DFT results

Formula; Theory; Remark; ΔΦ at 1/4 ML [eV]
oxygen adlayer on a Re(0001) slab at +1% strain with the second metal layer replaced by Pt; r2SCAN (our DFT code); may be unconverged; -0.08
platinum (111) surface with adsorbed O atoms; the mean of r2SCAN and BEEF-vdW; may be unconverged; 0.12
O_ads on Au(111) covered with one monolayer of Pt (strain = +2%); r2SCAN (our DFT code); may be unconverged; -0.03
O/Hf(0001) system at an applied strain of +2%; HSE06 (our DFT code); may be unconverged; -0.30
O_ads on Re(0001) covered with one monolayer of Ti (strain = +2%); HSE06 (VASP, free layers: 2, layers: 4); may be unconverged; 0.30
oxygen on a monolayer of Re on Ir on Pd(111) at -3.5% strain; the mean of r2SCAN and BEEF-vdW; may be unconverged; 0.04
oxygen on a monolayer of Tc on W on Tc(0001) at +7.5% strain; the mean of r2SCAN and BEEF-vdW; may be unconverged; 0.18
O_ads on Ag(111) covered with one monolayer of Pt (strain = +3.4%); the mean of r2SCAN and BEEF-vdW; may be unconverged; -0.10
oxygen on a monolayer of Re on Pt on Pd(111) at -2% strain; r2SCAN (our DFT code); may be unconverged; -0.16
O_ads on Os(0001) covered with one monolayer of Co (strain = -3%); r2SCAN (VASP, four layers); may be unconverged; 0.55
monolayer V/Ru(0001) surface with adsorbed oxygen; HSE06 (VASP); may be unconverged; -0.15
oxygen on -4.9%-strained Re_ML/Ni/Pd(111); r2SCAN (our DFT code); may be unconverged; -0.10
zirconium (0001) surface with adsorbed O atoms; HSE06 (our DFT code); may be unconverged; -0.21